First-principles data

HfSe2 (P21/c, #14), (001) surface, 6.5 Å film by DFT (PBEsol) → E_surf 0.43 J/m^2
MnTe (P63/mmc), As substituting for Te, 1 in 16 by DFT-LDA (remark: doubtful) → net spin magnetic moment per cell 41.66 μB
Al6NbTi (Cmmm, #65) by revPBE → near-Fermi-level density of states (DOS, window half-width ≈ 0.4 eV) 0.330 states/eV per atom
NiPdCoMn (Pmm2, #25), (110) surface, 6.4 Å film by revPBE → near-Fermi-level density of states (DOS, window half-width ≈ 0.2 eV) 0.886 states/eV per atom, spin polarization near E_F -67.18 %, largest on-site spin moment 3.984 μB
Pb4Te3S (Pm-3m, #221) by r2SCAN meta-GGA → cell volume per atom 33.1 Å³ per atom
Al10CrW (P312, #149) by r2SCAN meta-GGA → near-Fermi-level density of states (DOS, window half-width ≈ 0.4 eV) 0.223 states/eV per atom
MoZrHf2C4 (C2/m, #12) by DFT (PBE) → cell volume per atom 12.0 Å³ per atom
CuCo (C2/m, #12) by DFT (PBE) → lattice parameter along the a axis 12.97 angstrom, lattice parameter b 2.486 angstrom, lattice parameter c 4.477 angstrom, calculated density 8.878 g/cm^3, average nearest-neighbor distance 2.452 angstrom, angle between the a and c axes of the conventional cell 107.8 deg